DFT (r2SCAN) gives tetragonal CuPdSi (space group P4/nmm, no. 129) an imaginary part of the interband dielectric function at 3 eV of 9.0 and an imaginary part of the interband dielectric function at 5 eV of 7.3.

r2SCAN+rVV10 gives triclinic C₁₂H₉ClN₂O₄ (space group P1̄, no. 2) a per-atom electron population of the occupied C(2p) states of 2.8, a normalized first moment of the occupied C 2p projected density of states about the VBM of -4.85 eV, a per-atom electron population of the occupied H(1s) states of 0.7, a normalized first moment of the occupied H 1s projected density of states about the VBM of -5.89 eV, a per-atom electron population of the occupied O(2p) states of 4.7 and a normalized first moment of the occupied O 2p projected density of states about the VBM of -3.02 eV.

DFT (r2SCAN) predicts that monoclinic SrEuO₂H₂Br₂ (space group Cm, no. 8) has a magnetic moment of 0.88 μ_B/atom.

hybrid DFT (HSE06) gives monoclinic gallium(III) sulfide (space group P2₁/c, no. 14) a computed smallest direct band-gap energy Eg,dir of 3.49 eV and a computed Eg^SOC of 3.49 eV. When Ga2S3 (Cc) is measured, the band gap is 3.2 eV. When Ga2S3 (α, monoclinic, Cc) is measured, the optical gap is 3.44 eV.